With r²SCAN+rVV10, we obtain for a neutral vacancy on the Sb sublattice (site 2 of 2) in InAl4As3Sb2 (#8) (30 atoms per supercell, pure elements as reference) (remark: doubtful: it includes the strain energy of another functional's geometry) a defect formation energy of 3.27 eV.
Calculations on a neutral F interstitial defect in Cd4SSe2Te (#160) (48 atoms per supercell, pure elements as reference) with SevenNet-l3i5+D3(BJ) (machine-learned potential) yield a defect formation energy of -2.34 eV.
Calculations on a neutral H interstitial defect in In5GaP4As2 (#156) (36 atoms per supercell, pure elements as reference) with PBEsol yield a defect formation energy of 1.03 eV.
Calculations on the neutral In self-interstitial in Ca5InGa2 (#69) (32 atoms per supercell, pure elements as reference) with mBEEF (remark: doubtful: it includes the strain energy of another functional's geometry) yield a defect formation energy of 0.52 eV.
With vdW-DF2, we obtain for a neutral vacancy on the Sb sublattice (site 2 of 3) in Ga8PAs4Sb3 (#160) (48 atoms per supercell, pure elements as reference) (remark: doubtful: it includes the strain energy of another functional's geometry) a defect formation energy of 0.16 eV.
Calculations on a neutral vacancy on the Ge sublattice (3-fold site) in Ge2SbS3 (#2) (36 atoms per supercell, pure elements as reference) with r²SCAN+rVV10 yield a defect formation energy of 0.82 eV.
Calculations on a neutral As vacancy in In3GaN2As2 (Amm2) (32-atom cell, from the pure elements) with r²SCAN+SOC (remark: doubtful: it includes the strain energy of another functional's geometry) yield a defect formation energy of 0.73 eV.
With PBEsol, we obtain for a neutral He interstitial defect in SrPtWO6 (#149) (27 atoms per supercell, pure elements as reference) a defect formation energy of 0.49 eV.
With GAM, we obtain for a neutral vacancy on the Ti sublattice (10-fold site) in Ti2PtNiSi2 (#160) (24 atoms per supercell, pure elements as reference) a defect formation energy of 3.08 eV.
With HSE06+D3(BJ), we obtain for a neutral vacancy on the S sublattice (site 2 of 4) in Pt2S2SeTe (#8) (36 atoms per supercell, pure elements as reference) (remark: doubtful: it includes the strain energy of another functional's geometry) a defect formation energy of 2.21 eV.
Calculations on a neutral vacancy on the W sublattice in Ta2W2Ru (#139) (25 atoms per supercell, pure elements as reference) with HSE06 (remark: doubtful: it includes the strain energy of another functional's geometry) yield a defect formation energy of 3.65 eV.
With PET-MAD-S 1.6 (machine-learned potential), we obtain for a neutral Cu vacancy (5-fold site) in Ca2Cu3ZnGe4 (P-4m2) (30-atom cell, from the pure elements) a defect formation energy of 0.75 eV.
With r2SCAN, we obtain for a neutral H vacancy in K2H6SnO6 (R-3) (60-atom cell, from the pure elements) a defect formation energy of 2.92 eV.
Calculations on a neutral Bi vacancy in Ba2Cu3BiO6 (P4/mmm) (48-atom cell, from the pure elements) with r2SCAN (remark: doubtful) yield a defect formation energy of 3.96 eV.
Calculations on a neutral As vacancy (site 2 of 2) in Ga4NAs3 (Amm2) (32-atom cell, from the pure elements) with r2SCAN yield a defect formation energy of 1.91 eV.
Calculations on a neutral vacancy on the Sc sublattice (site 1 of 2) in Sc2GaAlN4 (#6) (32 atoms per supercell, pure elements as reference) with SevenNet-0+D3(BJ) (machine-learned potential) yield a defect formation energy of 9.14 eV.
Calculations on a neutral Se-on-Te antisite in Pb4Se3Te (I4/mmm) (32-atom cell, from the pure elements) with r2SCAN yield a defect formation energy of -0.52 eV.
With optB88-vdW, we obtain for the neutral Bi self-interstitial in PdSn6Bi2 (#157) (27 atoms per supercell, pure elements as reference) (remark: doubtful: it includes the strain energy of another functional's geometry) a defect formation energy of 1.97 eV.
With r²SCAN+rVV10, we obtain for the neutral Se self-interstitial in TaWSe4 (#187) (24 atoms per supercell, pure elements as reference) (remark: doubtful: the cells may differ in a second way, such as a distortion that only some of them made, so their differences needn't come from the stated change) a defect formation energy of 2.59 eV.
Calculations on a neutral vacancy on the Ge sublattice in Zr3Nb2Ge3 (#193) (32 atoms per supercell, pure elements as reference) with HSE06 (remark: doubtful: it includes the strain energy of another functional's geometry) yield a defect formation energy of 4.21 eV.
Calculations on a neutral O interstitial defect in VGe2 (#139) (supercell of 27 atoms, under vanadium-rich conditions) with HSE06 (remark: doubtful: it includes the strain energy of another functional's geometry) yield a defect formation energy of 2.20 eV.
Calculations on a neutral vacancy on the Pb sublattice (next to 2 S, 3 Se and 1 Te) in Pb5SSe3Te (#8) (30 atoms per supercell, pure elements as reference) with r2SCAN (remark: doubtful) yield a defect formation energy of 2.14 eV.
Calculations on a neutral O vacancy (next to 1 Mg, 1 Si and 2 Zn) in MgZn3Si2O8 (Imm2) (28-atom cell, from the pure elements) with vdW-DF-cx (remark: doubtful: it includes the strain energy of another functional's geometry) yield a defect formation energy of 5.44 eV.
Calculations on a neutral Nb antisite on the Sc site in Sc3NbO (#221) (40 atoms per supercell, pure elements as reference) with MACE-MPA-0 (machine-learned potential) yield a defect formation energy of 1.07 eV.